DFT results

1. amorphous 1:4:1 indium-gallium-zinc oxide, O atom (bonded to 1 In and 2 Ga; 3.59 Å from the defect) at an O vacancy holding one H (charge -1; as H on metal; the missing O was bonded to 1 In and 2 Ga; nearest metals Ga at 1.8 Å, Ga at 2.0 Å, In at 2.5 Å, Zn at 3.3 Å and Ga at 3.4 Å): LAK on r2SCAN geometries (remark: such values missed their lab check; a learned potential made the glass; it may ionize in a larger cell; metals trap two of the electrons, and in HSE06 such forms are almost never as stable as charge +1) quadrupole coupling C_Q of ¹⁷O 4.98 MHz
2. amorphous 4:1:1 indium-gallium-zinc oxide, O atom (bonded to 2 In, 1 Ga and 1 Zn; 3.94 Å from the defect) at interstitial H (charge +1; as a hydroxyl; nearest metals Zn at 2.4 Å, Ga at 2.5 Å, In at 2.6 Å, In at 2.8 Å and In at 2.9 Å): r²SCAN (remark: such values missed their lab check; a learned potential made the glass) quadrupole coupling C_Q of ¹⁷O 2.96 MHz, field-gradient asymmetry η 0.83
3. amorphous ternary oxide containing indium and gallium in a mole ratio of 2 to 1, O atom (bonded to 2 In and 1 Ga at 1.85 to 2.09 Å), defect-free, quenched sample 8: r2SCAN with semicore states (remark: such values missed their lab check; a learned potential made the glass) quadrupole coupling C_Q of ¹⁷O 5.34 MHz
4. amorphous ternary oxide containing indium and zinc in a mole ratio of 5 to 1, O atom (bonded to 4 In; 3.41 Å from the defect) at interstitial H (charge -1; as a hydroxyl; nearest metals Zn at 2.5 Å, In at 2.6 Å, In at 2.6 Å, In at 2.7 Å and In at 3.1 Å): HSE06 on r2SCAN geometries (remark: such values missed their lab check; a learned potential made the glass; it may ionize in a larger cell; metals trap two of the electrons, and in HSE06 such forms are almost never as stable as charge +1; includes a lasting rearrangement of the glass) quadrupole coupling C_Q of ¹⁷O -1.82 MHz
5. amorphous ternary oxide containing indium and gallium in a mole ratio of 1 to 1, O atom (bonded to 1 In and 2 Ga; 3.70 Å from the defect) at an O vacancy holding two H (charge +2; as one H on metal and a hydroxyl; the missing O was bonded to 3 In and 1 Ga; nearest metals In at 2.0 Å, In at 2.2 Å, Ga at 2.4 Å, In at 2.8 Å and In at 3.8 Å): HSE06 on r2SCAN geometries (remark: such values missed their lab check; a learned potential made the glass) quadrupole coupling C_Q of ¹⁷O 4.33 MHz
6. amorphous Ga-Zn oxide (Ga:Zn = 1:2), O atom (bonded to 3 Ga; 3.73 Å from the defect) at interstitial H (charge +1; as a hydroxyl; nearest metals Ga at 2.5 Å, Zn at 2.5 Å, Zn at 2.8 Å, Ga at 3.0 Å and Zn at 3.3 Å): LAK on r2SCAN geometries (remark: such values missed their lab check; a learned potential made the glass; includes a lasting rearrangement of the glass) quadrupole coupling C_Q of ¹⁷O 5.68 MHz
7. amorphous 3:1:1 indium-gallium-zinc oxide, O atom (bonded to 1 In and 3 Zn; 2.17 Å from the defect) at interstitial H (charge -1; as a hydroxyl; nearest metals Zn at 2.4 Å, Zn at 2.7 Å, In at 2.7 Å, In at 2.9 Å and In at 2.9 Å): HSE06 on r2SCAN geometries (remark: such values missed their lab check; a learned potential made the glass; metals trap two of the electrons, and in HSE06 such forms are almost never as stable as charge +1; includes a lasting rearrangement of the glass; the sign means little, as η is near 1) quadrupole coupling C_Q of ¹⁷O -1.13 MHz
8. amorphous 1:2:1 indium-gallium-zinc oxide, O atom (bonded to 3 Ga and 1 Zn; 3.06 Å from the defect) at an O vacancy (charge +2; the missing O was bonded to 2 Ga and 1 Zn; nearest metals Ga at 2.5 Å, Zn at 2.7 Å, Ga at 2.7 Å, Ga at 2.9 Å and Ga at 3.1 Å): r²SCAN (remark: such values missed their lab check; a learned potential made the glass) quadrupole coupling C_Q of ¹⁷O 3.11 MHz, field-gradient asymmetry η 0.12
9. amorphous 1:1:4 indium-gallium-zinc oxide, O atom (bonded to 4 Zn; 3.71 Å from the defect) at an O vacancy holding one H (charge -1; as H on metal; the missing O was bonded to 1 Ga and 2 Zn; nearest metals Ga at 1.6 Å, Zn at 1.7 Å, Zn at 2.3 Å, Zn at 3.1 Å and Zn at 3.2 Å): HSE06 on r2SCAN geometries (remark: such values missed their lab check; a learned potential made the glass; metals trap two of the electrons, and in HSE06 such forms are almost never as stable as charge +1) quadrupole coupling C_Q of ¹⁷O -2.24 MHz
10. amorphous ternary oxide containing indium and gallium in a mole ratio of 1 to 5, O atom (bonded to 2 In and 1 Ga; 3.54 Å from the defect) at an O vacancy holding two H (charge +2; as one H on metal and a hydroxyl; the missing O was bonded to 1 In and 2 Ga; nearest metals Ga at 1.8 Å, Ga at 1.9 Å, In at 2.5 Å, Ga at 3.2 Å and Ga at 3.6 Å): HSE06 on r2SCAN geometries (remark: such values missed their lab check; a learned potential made the glass) quadrupole coupling C_Q of ¹⁷O 6.28 MHz
11. amorphous In-Ga-Zn oxide (In:Ga:Zn = 2:1:2), O atom (bonded to 2 In and 1 Zn; 3.06 Å from the defect) at an O vacancy (charge +2; the missing O was bonded to 2 In, 1 Ga and 1 Zn; nearest metals Ga at 1.6 Å, Zn at 1.9 Å, In at 2.5 Å, In at 2.7 Å and In at 3.3 Å): LAK on r2SCAN geometries (remark: such values missed their lab check; a learned potential made the glass; includes a lasting rearrangement of the glass) quadrupole coupling C_Q of ¹⁷O 4.81 MHz
12. amorphous In-Ga-Zn oxide (In:Ga:Zn = 2:3:1), O atom (bonded to 1 In and 2 Ga; 3.46 Å from the defect) at an O vacancy (charge +2; the missing O was bonded to 1 In and 2 Ga; nearest metals In at 2.0 Å, Ga at 2.3 Å, Ga at 2.5 Å, Ga at 3.5 Å and Ga at 3.7 Å): r²SCAN (remark: such values missed their lab check; a learned potential made the glass; includes a lasting rearrangement of the glass) quadrupole coupling C_Q of ¹⁷O 4.49 MHz, field-gradient asymmetry η 0.53